Computed values

α-Fe2O3(11-20) slab (space group R-3c) by DFT-r2SCAN -> γ_surf 1.39 J/m²; vs expt.: Fe2O3 (haematite, R-3c): mean surface energy 1.357 J/m² (surface free energy in vacuo)
HgZn2Be2S5 (space group P2_1) by r²SCAN+rVV10 -> V/N 18.1 Å^3/atom
CdGaON (space group P-3m1) by DD-r²SCANH with spin-orbit coupling -> calculated band-gap energy 1.08 eV
TiMnCoNiSb2 (space group R3m) by DFT-r2SCAN -> density 7.56 g/cc, energy above the lowest-energy combination of other phases 46 meV atom⁻¹, cohesive energy of the solid 4.20 eV per atom, DOS at the Fermi level 0.31 per eV per atom
Hf3Zr3Ta2O6N2S8 (space group P1) by DFT-r2SCAN -> V/N 15.2 Å^3/atom
Y10O9(O2)6 (space group P-1) by r²SCAN+rVV10 -> density 5.21 g/cc, energy above the lowest-energy combination of other phases 26 meV atom⁻¹, cohesive energy of the solid 6.50 eV per atom
ordered ZnTe0.5S0.5 (space group Cm) by DFT-r2SCAN -> compression modulus 61 GPa
KIr2O4 (space group Pmmn) by DFT-r2SCAN -> E_f -1.03 eV per atom
LiBa2AgSe2F2 (space group P-4m2) by DFT-HSE06 -> net magnetization 0.00 Bohr magnetons per atom
Ti2Pd4Zn (space group I4/mmm) by DFT-r2SCAN -> E_f -0.63 eV per atom
La3Bi5O12 (space group C2/m) by DFT-r2SCAN -> E_f -2.20 eV per atom
Ti2VC3 (space group Immm) by DFT-r2SCAN -> net magnetization 0.00 Bohr magnetons per atom
MgTiPt2(111) slab (space group Fm-3m) by DFT-PBEsol -> γ_surf 1.60 J/m²
LiCuI2 (space group I-42d), (114) surface by r²SCAN+rVV10 -> γ_surf 0.30 J/m²
Zr8In (space group I4/mmm) by DFT-r2SCAN -> G 41 GPa, Young's modulus E 107 GPa
GaTh2N2 (space group P4/nmm), neutral gallium monovacancy by DFT (LDA) -> change in net magnetic moment per vacancy 0.00 Bohr magnetons
SiTe (space group Cmc2_1) by DFT-HSE06 -> calculated band-gap energy 1.02 eV; vs expt.: SiTe (amorphous): optical gap 1.24 eV (mobility edge to mobility edge transition, pump-probe reflectivity)
MnCo5Pt4(001) slab (space group C2) by DFT-r2SCAN -> γ_surf 1.60 J/m²
Mg2PtCu3(21-31) slab (space group R-3m) by DFT-r2SCAN -> γ_surf 1.48 J/m²
Li18BeZn5P3 (space group P31m) by DFT-PBEsol -> density 2.54 g/cc, energy above the lowest-energy combination of other phases 28 meV atom⁻¹, DOS at the Fermi level 0.16 per eV per atom
TiF4 (space group P1) by r²SCAN+U+rVV10 -> V/N 14.0 Å^3/atom
Co17Ag20GaGe3 (space group P-3) by DFT-r2SCAN -> density 9.68 g/cc, energy above the lowest-energy combination of other phases 88 meV atom⁻¹, cohesive energy of the solid 3.65 eV per atom, DOS at the Fermi level 0.48 per eV per atom
MgPtSc8Te8 (space group R-3) by DFT-r2SCAN -> E_f -1.28 eV per atom
Ba2BiSbO6 (space group C2/m) by the study of doping limits (r²SCAN, against HSE06's band edges) -> lowest Fermi level attainable by p-type doping, referenced to the VBM 0.08 eV, n-type Fermi-level pinning position below the conduction band edge 0.94 eV